MACE-MPA-0 (machine-learned potential) run on Y2Ru3RhB4C2 in C222 finished: K0 = 196 GPa